DFT results

According to PBEsol, gallium incorporated on the germanium sublattice (Ga_Ge) (6-fold site) in MgGeO3 in Cm (25% Ga) (remark: doubtful) has a net spin moment of the cell of 0.107 μB and a largest spin moment on one atom of 0.365 μB.
According to PBE, a neutral antimony vacancy defect (Vac_Sb) (site 2 of 3) in Ga6PAs2Sb3 in Pm (24-atom cell) (remark: doubtful) has a net spin moment of the cell of 0.004 μB and a largest spin moment on one atom of 0.001 μB.
According to rev-vdW-DF2, antimony incorporated on the tellurium sublattice (Sb_Te) (site 1 of 5) in ordered MoS0.75Te1.25 in P3m1 (1 in 15) (remark: doubtful) has a net spin moment of the cell of 0.000 μB and a largest spin moment on one atom of 0.000 μB.
At the r²SCAN level, antimony incorporated on the selenium sublattice (Sb_Se) in a sheet of ordered AlSe0.5S0.5 (1 in 9) (remark: doubtful) shows a net spin moment of the cell of 1 μB.
At the PBEsol level, Sn substituting for Sb in a sheet of MnBiSbTe4 (1 in 4) shows a net spin moment of the cell of 19 μB and a largest spin moment on one atom of 4.096 μB.
According to r2SCAN+D4, carbon incorporated on the nitrogen sublattice (C_N) (site 3 of 3) in indium gallium aluminum nitride (InGa3Al2N6) in P-4m2 (16.7% C) (remark: doubtful) has a net spin moment of the cell of 0.500 μB and a largest spin moment on one atom of 0.244 μB.
At the HSE06 level, Cl substituting for Se (site 1 of 3) in Y2Bi2Se3Te3 in P1 (1 in 9) (remark: doubtful) shows a net spin moment of the cell of 0.000 μB and a largest spin moment on one atom of 0.000 μB.
According to PBE, antimony incorporated on the selenium sublattice (Sb_Se) in HfSn2S5Se in P3m1 (1 in 4) (remark: doubtful) has a net spin moment of the cell of 0.151 μB and a largest spin moment on one atom of 0.024 μB.
According to PBE0, Br substituting for Te (site 3 of 3) in SnPtS2Te2 in Cm (1 in 8) (remark: doubtful) has a net spin moment of the cell of 0.002 μB and a largest spin moment on one atom of 0.001 μB.
At the PBEsol+D3 level, silver incorporated on the cadmium sublattice (Ag_Cd) (site 3 of 6) in Cd6S5Se in P3m1 (4.17% Ag) (remark: doubtful: the moment doesn't fit the electron count, so bands are partly filled on this k-mesh) shows a net spin moment of the cell of 0.547 μB and a largest spin moment on one atom of 0.085 μB.
At the PBE level, a neutral manganese vacancy defect (Vac_Mn) in sodium manganese oxide (NaMnO2) in P-1 (24-atom cell) shows a net spin moment of the cell of 5 μB and a largest spin moment on one atom of 3.679 μB.
According to r2SCAN+rVV10, Cl substituting for O in MgCr2O4 in I41/amd (1 in 16) (remark: doubtful) has a net spin moment of the cell of 0.289 μB and a largest spin moment on one atom of 2.583 μB.